DFT results

Task: estimate the DFT (LDA) result for cubic CuIrPdTi [F-43m, No. 216].
Answer: N(E) within ~0.4 eV of E_F 0.396 states/eV per atom

Task: estimate the BLYP result for a neutral tantalum-site vacancy in tetragonal Ru4TaTi3 [P4/mmm, No. 123] (32-atom cell).
Answer: N(E) within ~0.4 eV of E_F 0.334 states/eV per atom

Task: estimate the DFT-PBEsol result for a neutral Ta vacancy (14-fold site) in Ta4Cr3 [P6/mmm] (28-atom cell).
Answer: N(E) within ~0.4 eV of E_F 0.886 states/eV per atom

Q: What does DFT-r2SCAN give for neutral antisite copper on the iridium sublattice (site 2 of 3) in orthorhombic CuIr3La4 [Pmm2, No. 25] (32-atom cell)?
A: The N(E) within ~0.4 eV of E_F is 0.607 states/eV per atom.

Q: What does BEEF-vdW give for a substitutional gallium impurity at the nickel site (next to 4 Ni, 4 Pd and 4 Pt) in tetragonal FeNi3Pd3Pt [P-4m2, No. 115] (1 in 12)?
A: The N(E) within ~0.4 eV of E_F is 1.116 states/eV per atom, the near-E_F spin polarization is -49.35 %, the total magnetization of the cell is 22.99 μB and the largest atomic spin magnetic moment is 3.091 μB.

Task: estimate the OFR2 result for neutral antisite yttrium on the iridium sublattice in cubic Ir4MgY [F-43m, No. 216] (24-atom cell).
Answer: N(E) within ~0.4 eV of E_F 0.719 states/eV per atom

Q: What does DFT-r2SCAN give for Y3Ge5 [P-62c]?
A: The N(E) within ~0.4 eV of E_F is 0.285 states/eV per atom.

Q: What does HSEsol give for Mg substituting for Ag in YAgAl [P3m1] (1 in 18)?
A: The N(E) within ~0.4 eV of E_F is 0.400 states/eV per atom.

Task: estimate the HSE12s result for a neutral boron-site vacancy in hexagonal BCuPd3Sr [P6/mmm, No. 191] (36-atom cell).
Answer: N(E) within ~0.4 eV of E_F 0.227 states/eV per atom

Q: What does rVV10 give for a neutral S-on-Pt antisite (site 4 of 4) in Pt4SSe5Te2 [P1] (24-atom cell)?
A: The N(E) within ~0.4 eV of E_F is 0.332 states/eV per atom.

Q: What does DFT-PBEsol give for neutral antisite calcium on the tin sublattice in cubic Ba4CaO12Sn3 [Im-3m, No. 229] (40-atom cell)?
A: The N(E) within ~0.4 eV of E_F is 0.821 states/eV per atom.

Task: estimate the BEEF-vdW result for a substitutional silicon impurity at the arsenic site in trigonal AlAsIn3Sb3 [P3m1, No. 156] (1 in 4).
Answer: N(E) within ~0.4 eV of E_F 0.186 states/eV per atom

Q: What does DFT-HSE06 give for Li substituting for Ga in CaZn3Ga [I4mm] (1 in 5)?
A: The N(E) within ~0.4 eV of E_F is 0.365 states/eV per atom.

Q: What does DFT-PBEsol give for a neutral chromium-site vacancy in tetragonal CrNi7 [P4/mmm, No. 123] (32-atom cell) (remark: doubtful)?
A: The N(E) within ~0.4 eV of E_F is 1.564 states/eV per atom.

Q: What does HISS give for a substitutional aluminum impurity at the gallium site in triclinic Ba2GaMg2 [P-1, No. 2] (1 in 6)?
A: The N(E) within ~0.4 eV of E_F is 0.528 states/eV per atom.

Q: What does DFT-r2SCAN give for a substitutional germanium impurity at the gallium site in monoclinic C3Ga2Zr5 [C2/m, No. 12] (1 in 6)?
A: The N(E) within ~0.4 eV of E_F is 0.276 states/eV per atom.